DFT results

Formula; Symmetry; Functional; Result
trigonal Ba5Pt2O9; P321, trigonal; r2SCAN meta-GGA; "hole mass (in the ab plane) 22 m_e; hole mass (along c) 2.7 m_e"
triclinic C20H22CuO4; P-1, triclinic; r2SCAN+rVV10; hole mass (along a) 0.97 m_e
monoclinic RaTaF7; P21/m, monoclinic; r2SCAN meta-GGA; "hole mass (at 20° from [10−1]) 8.7 m_e; hole mass (along b) 13 m_e; hole mass (along [101]) 14 m_e"
Na2CaThSe4; P2/m; r2SCAN+rVV10; "hole mass (at 13° from [101]) 0.89 m_e; hole mass (at 13° from [10−1]) 3.1 m_e; hole mass (along b) 3.2 m_e"
orthorhombic PtPS; Pbcn, orthorhombic; r2SCAN+rVV10; "hole mass (along a) 1.0 m_e; hole mass (along b) 1.3 m_e; hole mass (along c) 3.8 m_e"
rhombohedral AgInSn2Br6; R3, rhombohedral; r2SCAN+rVV10; "hole mass (in the ab plane) 0.52 m_e; hole mass (along c) 0.45 m_e"
CsCaInS3; Cmcm; r2SCAN+rVV10; "hole mass (along a) 0.58 m_e; hole mass (along b) 6.9 m_e; hole mass (along c) 38 m_e"
monoclinic KCuSbBr6; C2, monoclinic; r2SCAN+rVV10; "hole mass (at 6° from [101]) 1.5 m_e; hole mass (along b) 2.2 m_e; hole mass (at 3° from [10−1]) 7.9 m_e"
TlSeS; C2; r2SCAN+rVV10; "hole mass (at 13° from a) 0.25 m_e; hole mass (along b) 0.51 m_e; hole mass (at 13° from the normal to the ab plane) 0.80 m_e"
monoclinic Li3FeO2F2; P2/c, monoclinic; r2SCAN+U; hole mass (at 2° from c) 11 m_e
triclinic C18H11IN2O; P-1, triclinic; r2SCAN+rVV10; "hole mass (at 6° from [01−1]) 2.5 m_e; hole mass (at 12° from a) 8.9 m_e; hole mass (at 29° from the normal to the ac plane) 14 m_e"
monoclinic BiRhBr6; C2, monoclinic; r2SCAN+rVV10; "hole mass (at 18° from the normal to the bc plane) 1.7 m_e; hole mass (at 18° from c) 2.9 m_e; hole mass (along b) 3.4 m_e"